Simulation summary

compound  case  method  remark  result
the reaction CCCC* → 2 C2* on Si-terminated C54-TiSi2(111)  -  RPBE//rev-vdW-DF2  the surface itself rearranges  activation barrier from the adsorbed reactant 1.16 eV
Σ53 (720)[001] symmetric tilt grain boundary in fcc Rh  -  GGA-PBEsol  not checked against measurements  work of separation 4.20 J/m²
C–H scission step C5H5(a) → cyclo[CCHCHCHCH](a) + H(a) on the IrAl(110) slab with Al/Ir termination  -  r2SCAN+rVV10//rev-vdW-DF2  not checked against measurements  reaction energy (each species adsorbed separately) 0.38 eV
IrAl(001)/PbTiO₃(001)/IrAl(001) capacitor (P4mm film, Ir-terminated electrodes) under short-circuit boundary conditions  monodomain ferroelectric of 17 cation planes with TiO₂ terminations, CsCl-type IrAl epitaxially strained to it, atomically sharp interfaces, planes counted from the interface with negative bound polarization charge  r2SCAN+rVV10  not checked against measurements; the electrode is strained by up to 8.3%  mean cation Bader charge in cation plane 13 2.30 e; mean cation Bader charge in cation plane 14 1.43 e; mean cation Bader charge in cation plane 15 2.29 e; mean cation Bader charge in cation plane 16 1.43 e; mean cation Bader charge in cation plane 17 2.03 e
CpH adsorbed on Mo/N-terminated β-Mo2N(001)  -  optB88-vdW//rev-vdW-DF2  the same calculation in rev-vdW-DF2 missed its lab check on binding energies  harmonic free energy of adsorption at 10 Pa (200 °C) -1.23 eV; harmonic free energy of adsorption at 10 Pa (300 °C) -0.94 eV; harmonic free energy of adsorption at 10 Pa (400 °C) -0.65 eV
non-crystalline La₂O₃  one H2O molecule  rev-vdW-DF2 on r2SCAN+rVV10 geometries  not checked against measurements; a learned potential made the glass; for the intact gas, which may also react with the glass; in some cells a structure isn't fully relaxed, or the energy may include a settling of the glass  solution energy at the lowest site (from the free gas, negative if bound, median over 4 cells) -0.97 eV
Ba–Bi pair (neutral atoms, isolated)  spin-polarized (unrestricted), lowest state found  scalar-relativistic PBE0  unlike r2SCAN's  net number of unpaired spins (0.7 Å apart) 3
cyclo[C(CCH₂)CHCH(O)CHCHCH](ads) + O(ads) → cyclo[C(CCH)CHCH(O)CHCHCH](ads) + OH(ads) on Mo(111)  -  rev-vdW-DF2  not checked against measurements  reaction energy (each species adsorbed separately) 0.30 eV